Calculated properties

Formula & Space group & Theory & Result & observed \\
\hline
alpha-cristobalite GeO2 & P41212 & r2SCAN & density 3.94 g/cm³; energy above competing phases 72 meV/atom; cohesive energy 4.93 eV/atom & GeO2 (phase not stated): cohesive energy 5.01 eV per atom (heats of formation); GeO2 (tetragonal, P42/mnm): density 6.28 g/cm³ (single crystal) \\
SrBa$_2$C$_6$F$_5$ & P$\bar{6}$m2, no. 187 & r2SCAN & density 4.75 g/cm³; cohesive energy 6.25 eV/atom; states at Fermi level 0.121 per eV per atom & - \\
ZnCu$_2$Ge$_5$P$_8$ & I$\bar{4}$m2, no. 119 & r²SCAN+rVV10 & formation energy -0.15 eV per atom & - \\
nitrosyl fluoroborate & Pnma, no. 62 & r²SCAN+rVV10 & formation energy -2.06 eV per atom & - \\